- Mo(cyclo[CCHCHCHCH])(CH2CHCH2)(CO)2 adsorbed on Mo(110): rev-vdW-DF2 minimum Mo(ads)-Mo(surf) bond distance 2.65 angstrom, d_min(C–Mo), adsorbate C to surface Mo 2.12 angstrom, d_min(O–Mo), adsorbate O to surface Mo 2.11 angstrom, maximum Mo–C bond distance in the adsorbate 2.32 angstrom, longest intra-adsorbate C-C bond length 1.48 angstrom, adsorbate C–O bond length 1.38 angstrom
- the gas-phase abstraction Nb(CH3O)5 + H → Nb(CH3O)4(HCHO) + H2: PW6B95-D3(BJ)//ωB97X-D3(BJ) (remark: the same calculation in ωB97M-V missed its lab check on activation energies) activation enthalpy at 298 K relative to the separated reactants on the doublet surface 10.1 kJ mol⁻¹